First-principles data

Crystal; Space group; Case; Method; Remark; Substitution energy [eV]
Cu2HfS2Se; No. 2; As replacing Se (As_Se), on 1 of 4 sublattice sites; DFT-LDA; doubtful: it includes the strain energy of another functional's geometry; 1.17
Ba2SrSb2; No. 164; Bi replacing Sb (Bi_Sb), on 1 of 12 sublattice sites; r2SCAN meta-GGA; -; 0.31
cubic Laves phase CaRh2; -; Mg replacing Ca (Mg_Ca), on 1 of 8 sublattice sites; r2SCAN meta-GGA; doubtful; 0.49
palladium(II) selenide (PdSe); No. 84; Hf replacing Pd (Hf_Pd) (site 1 of 3), on 1 of 16 sublattice sites; DFT (PBEsol); -; -2.29
BaSi2; R-3m; Ga substituting for Si (site 2 of 2), 1 in 16; DFT (PBEsol); -; -0.06
Nb; Im-3m; Zn substituting for Nb, 1 in 32; MACE-MPA-0 (machine-learned potential); -; 0.11
SbAsS3; No. 62; Br replacing S (Br_S) (2-fold site), on 1 of 24 sublattice sites; rVV10; doubtful; 0.11
Zr4SnSe5Te5; P3m1; Bi substituting for Te (site 5 of 5), 1 in 15; DFT-LDA; doubtful: it includes the strain energy of another functional's geometry; 1.58
VWMoMn; F-43m; Sb substituting for V, 1 in 8; DFT (PBEsol); doubtful; 1.39
RuPtNi2Al4; No. 123; Au replacing Ni (Au_Ni) (site 1 of 2), on 1 of 8 sublattice sites; HSE06 hybrid DFT; -; 1.34
W2TiMoTe8; No. 25; Bi replacing Ti (Bi_Ti), on 1 of 4 sublattice sites; r²SCAN+rVV10; -; 3.59
Gd3InO6; No. 148; Sn replacing In (Sn_In) (site 2 of 2), on 1 of 4 sublattice sites; r2SCAN meta-GGA; -; 1.74
YAlCO; No. 186; N replacing C (N_C), on 1 of 8 sublattice sites; PET-OMat-S+D3(BJ) (machine-learned potential); -; -1.69
ordered HfS1.75Te0.25; No. 6; Sb replacing Te (Sb_Te), on 1 of 4 sublattice sites; HSE06+D3(BJ); -; 1.75
α-tellurium dioxide; -; Ru replacing Te (Ru_Te), on 1 of 8 sublattice sites; r2SCAN meta-GGA; -; 1.47
Ta6C3N; No. 146; B replacing C (B_C) (site 3 of 3), on 1 of 12 sublattice sites; rev-vdW-DF2; doubtful: it includes the strain energy of another functional's geometry; 0.45
B-niobium pentoxide; -; Ni replacing Nb (Ni_Nb), on 1 of 8 sublattice sites; DFT (PBEsol); -; 9.90
Ga3AlN3P; No. 160; O replacing N (O_N), on 1 of 12 sublattice sites; DFT (PBEsol); doubtful: the cell isn't fully relaxed; -2.31
Hf4Zr2CN5; No. 12; P replacing N (P_N) (site 2 of 3), on 1 of 15 sublattice sites; TM; doubtful: it includes the strain energy of another functional's geometry; 3.28
GaAl5N5P; R3; B substituting for Al (site 1 of 3), 1 in 10; DFT (PBEsol); -; 1.59
Ba2YSnO6; No. 225; S replacing O (S_O), on 1 of 18 sublattice sites; HSE06 hybrid DFT; -; -0.99
LiH2OCl; No. 51; P replacing O (P_O), on 1 of 8 sublattice sites; HSE06 hybrid DFT; doubtful: it includes the strain energy of another functional's geometry; 5.64
TiNbWAl9; No. 8; Ta replacing Nb (Ta_Nb), on 1 of 5 sublattice sites; HSE06 hybrid DFT; -; 0.47
silica (SiO2); No. 51; N replacing O (N_O) (site 2 of 4), on 1 of 24 sublattice sites; r²SCAN+D4; -; 5.32